| crystal | symmetry | system | theory | result |
|---|---|---|---|---|
| In3GaTeSe3 | P3m1 | at 0.5 GPa | PBE+D3(BJ) | change in volume -1.821 % |
| NiPt3Ti4Si8 | Pm | - | PBE | lattice constant a 5.796 Å; lattice constant b 3.626 Å; lattice constant c 11.72 Å; density 7.166 g/cm³; mean distance to the nearest neighbour 2.442 Å; β of the conventional cell 94.12 ° |
| vacancy-ordered double perovskite Rb2SnCl6 | Fm-3m | -1.5% uniaxial strain along [110] | r2SCAN | static permittivity 6.3 |
| Mo4Cu4NaK3N8 | I-4m2 | - | LDA | calculated band gap 0.00 eV |